DFT results

crystal, space group, system, functional, remark, formation energy [eV]
HfSTe, -, "neutral hafnium monovacancy (V_Hf) in a sheet, 36-atom cell, μi = μi(pure element)", PBE, -, 4.31
GaSe, P-6m2, "neutral Se vacancy (site 1 of 2), 32-atom cell, Ga-rich", PBE+D3(BJ), -, 1.79
ZrHfPb2O6, R3m, "neutral lead monovacancy (V_Pb) (site 2 of 2), 30-atom cell, μi = μi(pure element)", MACE-MPA-0+D3(BJ) (machine-learned potential), -, 3.99
SnGeSi2O8, Cmm2, "neutral oxygen self-interstitial (O_i), 24-atom cell, μi = μi(pure element)", PBE, doubtful: it includes the strain energy of another functional's geometry, 3.23
Zr3HfO8, I-42m, "neutral hydrogen interstitial (H_i), 24-atom cell, μi = μi(pure element)", PBE, -, 2.67
Mo4S5Se3, P3m1, "neutral Se-on-Mo antisite (site 4 of 4), 36-atom cell, from the pure elements", RPBE, doubtful: it includes the strain energy of another functional's geometry, 6.40
SnGeSi6, R3m, "neutral germanium monovacancy (V_Ge), 32-atom cell, μi = μi(pure element)", PBE, -, 2.35
Sr11In3Al4, Fm-3m, "neutral Sr vacancy (14-fold site), 36-atom cell, from the pure elements", PBEsol, -, 1.12
Ga3Zr, C2/m, "neutral hydrogen interstitial (H_i), Zr-rich case, periodic cell with 32 atoms", PBE, -, 0.60
HfZrO4, P-4m2, "neutral Zr vacancy, 24-atom cell, from the pure elements", PET-OMat-S (machine-learned potential), -, 16.11
BiMgK, P4/nmm, "neutral magnesium monovacancy (V_Mg), 24-atom cell, μi = μi(pure element)", PBE, doubtful, 1.90
Ga4Se3S, P3m1, "neutral sulfur monovacancy (V_S), 32-atom cell, μi = μi(pure element)", PBE+D3, doubtful: it includes the strain energy of another functional's geometry, 3.30
SnSiC2, P3m1, "neutral silicon monovacancy (V_Si) (site 1 of 3), 36-atom cell, μi = μi(pure element)", PBE, -, 5.87
TiMgSnTe4, -, "neutral titanium monovacancy (V_Ti) in a sheet, 28-atom cell, μi = μi(pure element)", PBE, -, 1.78
Na5C3N6, Im-3m, "neutral N vacancy, 28-atom cell, from the pure elements", MACE-MPA-0 (machine-learned potential), -, 0.34
CoScTe, P-43m, "neutral antisite tellurium on the scandium sublattice (Te_Sc) (10-fold site), 24-atom cell, μi = μi(pure element)", PBEsol, -, -2.79
Sn2S3Se, P3m1, "neutral sulfur self-interstitial (S_i), 36-atom cell, μi = μi(pure element)", PET-MAD-S 1.6+D3(BJ) (machine-learned potential), -, 1.22
MgLi2, Cmcm, "neutral magnesium monovacancy (V_Mg), Li-rich case, periodic cell with 36 atoms", PBEsol, doubtful: it includes the strain energy of another functional's geometry, 0.59
Mn2MoSi, Fm-3m, "neutral antisite manganese on the silicon sublattice (Mn_Si), 32-atom cell, μi = μi(pure element)", rev-vdW-DF2, doubtful: it includes the strain energy of another functional's geometry, 1.14
Zn2Hg3CdTe6, P3m1, "neutral mercury monovacancy (V_Hg) (site 1 of 3), 36-atom cell, μi = μi(pure element)", optB86b-vdW, doubtful: it includes the strain energy of another functional's geometry, 0.85
zirconium trichloride, P63/mcm, "neutral chlorine self-interstitial (Cl_i), Cl-rich case, periodic cell with 24 atoms", r²SCAN+D3(BJ), -, -0.91
Ga2TeSe, P-6m2, "neutral selenium monovacancy (V_Se), 32-atom cell, μi = μi(pure element)", PBE+D3(BJ), doubtful, 3.11
CsB3C5, Amm2, "neutral Cs interstitial, 36-atom cell, from the pure elements", PBEsol, -, -1.24
MoWS3Te, P3m1, "neutral antisite molybdenum on the tungsten sublattice (Mo_W), 24-atom cell, μi = μi(pure element)", r2SCAN, doubtful: it includes the strain energy of another functional's geometry, -0.51